{"formula": "trigonal ZrSn3S7Se", "sg": "P3m1", "case": "+1.12% shear strain between [11-20] and [1-100]", "xc": "DFT (LDA)", "energy relative to the unstrained cell [meV/atom]": 0.434, "shear stress [GPa]": 0.572}